Calculated properties

When an H atom (neighbours In at 1.79 Å (which has 4 O), Zn at 1.88 Å (3 O); nearest O at 2.38 and 2.39 Å) at an O vacancy holding one H (charge -1; as H on metal; the missing O was bonded to 1 In, 2 Ga and 1 Zn; nearest metals Ga at 1.6 Å, Ga at 1.6 Å, Zn at 2.1 Å, In at 2.1 Å and In at 3.7 Å) in amorphous In-Ga-Zn oxide (In:Ga:Zn = 2:1:1) is calculated with LAK on r2SCAN geometries (remark: such values missed their lab check, which had only other elements; a learned potential made the glass; it may ionize in a larger cell; metals trap two of the electrons, and in HSE06 such forms are almost never as stable as charge +1), the quadrupole coupling C_Q of ²H is 0.070 MHz and the field-gradient asymmetry η is 0.09. When the Ga-Li pair (Ga_Al–Li_Al) in wurtzite aluminum nitride (charge +1, spin 3/2, about Cs symmetry, nucleus: Al with 4 N at 1.87 to 1.89 Å, 3.81 Å from the atom with the most spin, mean of 2 alike) is calculated with HSE06, the quadrupole coupling eQVzz/h of ²⁷Al is 3.66 MHz, the field-gradient asymmetry η is 0.38, the net spin on the atom (in its Voronoi cell) is -0.003 electrons, the net s spin on the atom (in its PAW sphere) is -0.003 electrons, the net p spin on the atom (in its PAW sphere) is -0.005 electrons and the net d spin on the atom (in its PAW sphere) is 0.004 electrons. We ran RPBE on a single Ru adatom on 3% biaxially tensile-strained Au(111) (remark: not checked against measurements; the adatom is metastable, as it's lower once it enters or rearranges the surface; probably depends on the cell's size) and found that its barrier for exchange with a surface atom is 0.087 eV. When the Mo(N(CH3)2)4 adsorbate on the Si-terminated Mo5Si3(110) slab is calculated with RPBE//rev-vdW-DF2 (remark: the same calculation in rev-vdW-DF2 missed its lab check; some starts fell apart, so it may be short-lived), the adsorption energy (negative if bound) is 0.01 eV and the formation energy (against Mo(s), CH4(g), NH3(g) and H2(g)) is 10.94 eV. We ran r2SCAN on heavily Ti-doped α-Ga2O3 (R-3c), [Ti] = 6.5×10²⁰ cm⁻³ (1.56% of Ga sites) (periodic array of neutral dopants, at the undoped r2SCAN lattice, site symmetry 1) (remark: not checked against measurements; another form is close in energy, and other methods may prefer it) and found that its mean nearest-neighbor distance of Ti is 2.043 Å, its shortest nearest-neighbor distance of Ti is 1.935 Å, its longest nearest-neighbor distance of Ti is 2.109 Å, its displacement of Ti from the lattice site is 0.04 Å, its magnetic moment per dopant is 1 μB and its mean nearest-neighbor distance of the replaced atom in the undoped host is 1.999 Å. When interstitial H near the interfaces of the HfO2/SiO2 stack on Si(110) (0.1 Å into the Si from interface 1, the upper (110) face of Si against SiO2, bonded to 1 O at charge +1, bonded to 1 Si at charge -1) is calculated with r2SCAN (remark: one site in one model; a metastable level in HSE06; its rebonding leaves an atom further out short of a bond; the same calculation in HSE06 missed its lab check), the transition level above valence band of Si (0/-1) is 0.68 eV. When the band of the antisymmetric deformation of CH3 bonded to C (mixed with the scissor of CH2 bonded to C and Rh; the lower in wavenumber of 2 such; one mode per cell) at the reacting site after the step ZnEt2 → ZnEt* + Et* on pristine Rh(111) (cell covering 1.0 square nanometres) is calculated with r2SCAN+rVV10 (remark: not checked against measurements; the product may have lower forms), the infrared intensity (per cell, field normal to the surface) is 0.8 km/mol. We ran PBE0-D3(BJ)//ωB97X-D3(BJ) on the gas-phase ion-pair formation e⁻ + VEt4 → VEt3⁺ (rearranged) + C2H5⁻ + e⁻ (remark: not checked against measurements) and found that its thermochemical threshold energy at 0 K is 8.53 eV. When a native Ga interstitial (Ga_i) in 3C-gallium phosphide (μ_tot(q = 0) = 1 μB, μ_tot(q = -1) = 0 μB) is calculated with DD-r2SCAN + one-dimensional multiphonon theory with HSE06 coupling (remark: one charge is never the lowest (negative U); the carrier changes its orbital on the way; from an extrapolated curve; such values missed their lab check badly, and real capture can be far faster), the direct multiphonon capture cross-section at 300 K (electron capture at charge 0) is 8.6e-16 cm². When hexagonal 2H-MoSe2 (P63/mmc) with Se sites 1.56% occupied by Cl (5.0×10²⁰ dopants/cm³) (bulk vdW solid, neutral dopant array, undoped-host lattice parameters from r2SCAN+rVV10, site point group 3m, SOC off) is calculated with LAK on r2SCAN+rVV10 geometries (remark: not checked against measurements; another form is close in energy, and other methods may prefer it), the Fermi level above the conduction band edge (undoped host with as many electrons in rigid bands) is 0.109 eV and the density of states at the Fermi level (undoped host with as many electrons in rigid bands) is 7.3e+21 per eV per cm³. We ran ωB97M-V/SMD//B3LYP-D4 on the GaAs model cluster Ga(OH)2(H2O)-AsH2 at the second intermediate of its gallium–arsenic bond cleavage by HF in aqueous medium (no further explicit waters, etchant at 1 mol/L, a path on which the metal first binds the new group; at this point: with the bond whole and a new group other than water on the metal) and found that its Ga-As Wiberg bond order (bond to the leaving group) is 0.69, its intrinsic atomic orbital charge on the central Ga is 1.25 e, its intrinsic atomic orbital charge on the leaving As is 0.39 e and its Ga-F Wiberg bond order (new bond) is 0.55. We ran PBEsol on a kink in the close-packed A ledge with a square microfacet on the (111) surface plane of platinum [Fm-3m] (unreconstructed, from vicinal (659), kink spacing 9.7 Å, terrace width 9.1 Å, averaged over Pt atoms with coordination number 9 (cutoff 3.32 Å)) and found that its outward displacement from the bulk site (normal to the vicinal surface) is 0.00 Å, its mean change in its bond lengths from the bulk is -0.7 % and its centre of its occupied d states (relative to the Fermi level) is -2.82 eV. When Cl incorporated on the P sublattice (Cl_P) in ordered In0.5Al0.5P [P-4m2] is calculated with DD-RSH-CAM, the distance from the Cl atom to its nearest neighbour, Al (charge +2) is 2.54 Å, the displacement of the Cl atom from the lattice site (charge +2) is 0.08 Å, the distance from the Cl atom to its nearest neighbour, Al (charge 0) is 2.34 Å and the displacement of the Cl atom from the lattice site (charge 0) is 1.00 Å. We ran r2SCAN on an O atom (bonded to 3 Ga; 2.89 Å from the defect) at an O vacancy (charge +2; the missing O was bonded to 3 Ga; nearest metals Ga at 2.1 Å, Ga at 2.1 Å, Ga at 2.2 Å, Ga at 3.1 Å and Ga at 3.1 Å) in Ga2O3 (amorphous) (remark: not checked against measurements; a learned potential made the glass; without the cell's charged background, about 0.2 eV higher per unit of positive charge; with the core hole its sign may differ) and found that its initial-state O 1s binding-energy shift (relative to its element's mean in the defect-free film) is 0.17 eV and its initial-state O 1s binding-energy shift (relative to the same atom without the defect) is 0.47 eV. When the reactant complex (RC) of the oxidative addition RhH(PF3)3(g) + N2H4(g) → RhH(NH2)2(PF3)3(g) (singlet state) is calculated with PBE0-D3(BJ)//ωB97X-D3(BJ) (remark: not checked against measurements), the enthalpy at 298 K relative to the separated reactants is -74.2 kJ/mol. We ran harmonic transition-state theory on rev-vdW-DF2 on the reaction Ir(C2H4)2(Cp)* + O* → Ir(cyclo[CCHCHCHCH])(C2H4)2* + OH* on Ir(111) precovered with 5.0 O per nm² (1.61 nm² of surface per periodic cell) (remark: this method missed its lab check on clean surfaces' barriers; a lower path, on which other bonds change too, may exist; may be too fast, as any rise to the separated fragments isn't counted) and found that its log10 of the forward rate constant in s⁻¹ (200 °C, per site at unit coverages) is 8.0, its log10 of the forward rate constant in s⁻¹ (300 °C, per site at unit coverages) is 8.8 and its log10 of the forward rate constant in s⁻¹ (400 °C, per site at unit coverages) is 9.4. When Co interstitial in a-ZrO2 (Fermi level at the middle of the band gap) is calculated with DD-PBE0 on r2SCAN geometries (remark: not checked against measurements; a learned potential made the glass), the most stable charge state is 2 e. When the reaction Ru(EtCp)(dmpd)* → Ru(dmpd)* + (EtCp)* on Ru(10-15) precovered with 5.9 O per nm² (1.69 nm² cell, dmpd: 2,4-dimethylpentadienyl) is calculated with harmonic transition-state theory on r2SCAN+rVV10//rev-vdW-DF2 (remark: the same calculation in rev-vdW-DF2 missed its lab check on clean surfaces' barriers; the layer rearranges into a higher form than its reference, and a lower one may exist; the barrier may be far too high, as the path may not begin at the reactant's lowest pose; the search may have missed a lower arrangement of the layer; may be too fast, as any rise to the separated fragments isn't counted), the log10 of the forward rate constant in s⁻¹ (200 °C) is -13.3, the log10 of the forward rate constant in s⁻¹ (300 °C) is -8.6 and the log10 of the forward rate constant in s⁻¹ (400 °C) is -5.2. When an O atom (bonded to 3 In and 1 Zn; 3.22 Å from the defect) at interstitial H (charge -1; as H on metal; nearest metals In at 1.9 Å, Zn at 2.0 Å, In at 2.2 Å, In at 3.2 Å and In at 3.2 Å) in amorphous indium zinc oxide with an atomic In:Zn ratio of 1:2 is calculated with LAK on r2SCAN geometries (remark: such values missed their lab check; a learned potential made the glass; usually not the lowest form at this charge), the quadrupole coupling C_Q of ¹⁷O is 1.37 MHz. When the ligand transfer F* + Al(CH3)3 → CH3* + AlF(CH3)2, which hands CH3 to a top Zr atom (originally bonded to 6 F; already with 1 CH3 in place of as many F) on β-ZrF4(100) (1.54 nm² cell) is calculated with HSE06-D3(BJ)//r2SCAN+rVV10 (remark: not checked against measurements), the energy of the most strongly bound state found (relative to the separated reactants) is -1.31 eV. When Ru incorporated on the Si sublattice (Ru_Si) in zircon (ZrSiO4) is calculated with HSE06, the distance from the Ru atom to its nearest neighbour, O (charge +2) is 1.72 Å, the displacement of the Ru atom from the lattice site (charge +2) is 0.22 Å, the distance from the Ru atom to its nearest neighbour, O (charge +1) is 1.76 Å, the displacement of the Ru atom from the lattice site (charge +1) is 0.02 Å, the distance from the Ru atom to its nearest neighbour, O (charge 0) is 1.82 Å and the displacement of the Ru atom from the lattice site (charge 0) is 0.00 Å. When the S-C pair (S_C–C_i) in 4H-silicon carbide [P63mc] (4H polytype, charge +1, spin 1/2, on the hexagonal site of C, about C1 symmetry, nucleus: Si with 4 C at 1.86 to 1.89 Å, 2.25 Å from the atom with the most spin) is calculated with HSE06 (remark: the isotropic part lacks core polarization), the principal ²⁹Si hyperfine value (smallest in size) is -22.9 MHz, the principal ²⁹Si hyperfine value (middle in size) is -25.6 MHz and the principal ²⁹Si hyperfine value (largest in size) is -30.6 MHz. We ran rev-vdW-DF2 on the band of the antisymmetric Mo-C stretch of C bonded to Mo and O (the lower in wavenumber of 2 such; 2 modes per cell) at the reacting site after the step Mo(CO)6 → Mo(CO)5* + CO on OH-covered monoclinic HfO2(-111) (2.3 terminal OH nm⁻², 2.3 bridging OH nm⁻²) (cell covering 1.3 square nanometres) (remark: such values missed their lab check in r2SCAN+rVV10; the product may have lower forms) and found that its harmonic wavenumber (intensity-weighted mean) is 362 cm-1. We ran B3LYP-D4/C-PCM on the first transition state for cleavage of the Si–O bond in the SiO2 cluster model Si(OSiH3)F2-OSiH3 by OH⁻ in aqueous solution (1 further explicit water, etchant at 1 mol/L, associative path; at this point: Si-O forms and H transfer) and found that its Si-O distance (bond to the leaving group) is 1.602 Å, its magnitude of the imaginary frequency is 82 cm-1, its Si-O distance (forming bond) is 2.678 Å and its angle between the forming bond and the bond to the leaving group is 78 degrees. When near-interface In_As in the HfO2/In-terminated InAs(001) system (1.1 Å into the InAs from interface 2, the lower cation-terminated (001) face of InAs against HfO2, at a site bonded to 4 In, Fermi level at the VBM of InAs, against tetragonal In and grey As) is calculated with HSE06 (remark: one site in one model; includes a wider rearrangement of the stack; its depth differs with its charge; a hybrid's energy for a metal is a doubtful reference; not checked against measurements), the formation energy (charge +1) is 1.75 eV. We ran HSE06 on r2SCAN geometries on an In atom (bonded to 5 O and 1 H; to 6 O without the defect; 2.08 Å from the defect) at an O vacancy holding one H (charge +1; as H on metal; the missing O was bonded to 3 In and 1 Zn; nearest metals In at 2.0 Å, Zn at 2.2 Å, In at 2.2 Å, In at 2.7 Å and Zn at 3.3 Å) in amorphous In-Zn oxide (In:Zn = 2:1) (remark: such values missed their lab check, which had only other elements; a learned potential made the glass) and found that its quadrupole coupling C_Q of ¹¹⁵In is 159 MHz. We ran HSE06 on interstitial hydrogen near the SiO2-on-Si0.75Ge0.25(110) interface, Si0.75Ge0.25 strained to Si (host a-SiO2, depth from interface 1: 1.3 Å, bonded neighbors: 1 O at q = +1, 1 Si at q = -1) (remark: one site in one model; a metastable level; its rebonding leaves an atom further out short of a bond; this method missed its lab check) and found that its vertical level above valence band of Si0.75Ge0.25 (charge 0 to -1) is 0.68 eV, its relaxation energy after the vertical transition (charge 0 to -1) is 0.42 eV and its mass-weighted displacement ΔQ between the charge states (0/-1) is 4.2 amu^½ Å. We ran r2SCAN on interstitial C at the coincidence interface of Si-terminated CoSi2(111) with N-terminated wurtzite AlN(000-1) (energetically preferred interstitial site, solute coverage of one atom per 1.10 nm², surface unit cells matched 9:13, relative rotation 13.9°, 0.7% and 0.7% strain on AlN) (remark: not checked against measurements; an idealized interface, with no sites tried inside the AlN; it's nearly two separate defects in one place) and found that its segregation energy from its most stable form, which pushes one Co off its site into an interstice, in bulk CoSi2 (negative if bound) is -1.97 eV. When interstitial N next to interstitial O in diamond cubic Si [Fd-3m] (net spin 0 μB at charge +1 and 1 μB at charge 0) is calculated with DD-r2SCAN (remark: one charge is never the lowest (negative U)), the transition level above valence band (+1/0) is 0.99 eV and the transition level below conduction band (+1/0) is 0.16 eV. When the bond-breaking step that turns adsorbed CHC(C)NH2 into adsorbed CHC(C)NH plus hydrogen adatom on Co/Si-terminated CoSi2(110) is calculated with harmonic transition-state theory on r2SCAN+rVV10//rev-vdW-DF2 (remark: the same calculation in rev-vdW-DF2 missed its lab check on barriers), the log10 of the forward rate constant in s⁻¹ (200 °C) is 6.6, the log10 of the forward rate constant in s⁻¹ (300 °C) is 7.6, the log10 of the forward rate constant in s⁻¹ (400 °C) is 8.3 and the log10 of the backward rate constant in s⁻¹ (300 °C, per site at unit coverages) is 2.2. We ran TASK on r2SCAN+rVV10 geometries on a parallel-plate capacitor of wurtzite-type Al0.86Sc0.14N(0001) with both Rh(111) plates grounded (film: 8 cation layers, single domain, alloy ordering: zigzag minority-cation chains, electrodes: FCC Rh strained to film, interfaces: abrupt) (remark: the same calculation in r2SCAN+rVV10 missed its lab check; includes any change in the interface's bonding) and found that its change in the electron barrier on polarization switching (pointing away from the electrode minus toward it) is -0.09 eV. When Be incorporated on the Zn sublattice (Be_Zn) in ordered Mg0.5Zn0.5Se [P-4m2] (ordered compound, μi set to the pure elements) is calculated with r2SCAN+rVV10 with HSE06 band edges (remark: not checked against measurements), the formation energy with Fermi level in mid gap is 0.03 eV and the most stable charge with Fermi level in mid gap is 0.00 e.